HSE06 on r2SCAN geometries run on InGaZnO4 in a low-density amorphous state at 5.53 g/cm³, H atom (neighbours Zn at 1.64 Å (which has 4 O), Ga at 1.96 Å (4 O); nearest O at 2.56 and 2.69 Å) at interstitial H (charge -1; as H on metal; nearest metals Zn at 1.6 Å, Ga at 2.0 Å, Zn at 3.0 Å, Zn at 3.1 Å and In at 3.2 Å) (remark: such values missed their lab check, which had only other elements; a learned potential made the glass; usually not the lowest form at this charge) finished: quadrupole coupling C_Q of ²H = 0.072 MHz, field-gradient asymmetry η = 0.06